First-principles data

1. gas-phase reaction CH3CH2SH + SiH(NH2)3 → H2 + Si(NH2)3(SCH2CH3), second reactant: a molecular model of a hydride on nitride; surface modeled: silicon nitride: PBE0-D3(BJ)//ωB97X-D3(BJ) (remark: not checked against measurements) reaction enthalpy ΔH_r (298 K) -57.4 kJ/mol
2. non-crystalline In-Zn oxide of metal composition In:Zn = 2:1, O atom (bonded to 4 In; 3.82 Å from the defect) at interstitial H (charge +1; as a hydroxyl; nearest metals In at 2.6 Å, Zn at 2.6 Å, In at 2.7 Å, In at 3.1 Å and In at 3.2 Å): HSE06 on r2SCAN geometries (remark: such values missed their lab check; a learned potential made the glass; includes a lasting rearrangement of the glass; the sign means little, as η is near 1) ¹⁷O quadrupolar coupling constant C_Q -2.25 MHz
3. a single Ir adatom at a B step (with a triangular microfacet), with In in every second site of its edge, of Ir(111): transition-state theory on r2SCAN+rVV10 (remark: this method missed its lab check on barriers; the adatom is metastable, as it's lower once it enters or rearranges the surface; the added element's arrangement is assumed) hop-over (roll-over) step-descent rate per path at 25 °C 3.8e-05 s⁻¹, hop-over (roll-over) step-descent rate per path at 100 °C 0.085 s⁻¹, hop-over (roll-over) step-descent rate per path at 250 °C 560 s⁻¹, hop-over (roll-over) step-descent rate per path at 400 °C 73000 s⁻¹
4. L12 NbRu3 (Pm-3m): r2SCAN + Boltzmann transport with electron-phonon scattering (remark: this method missed its lab check) phonon-limited electrical resistivity at 295 K 12.8 micro-ohm cm, λ_mfp at 295 K, from ρλ/ρ_e-ph 3.79 nm